DFT results

We ran r2SCAN+rVV10 on the reaction H2Se(g) → SeH* + H* (dissociative adsorption) at the two atoms of one dimer (bare Ge and bare Ge) on otherwise H-covered Ge(001)-2×1 (2.56 nm² cell) and found that its d(Se-Ge) of the new bond, product is 2.38 Å and its d(H-Ge) of the new bond, product is 1.54 Å.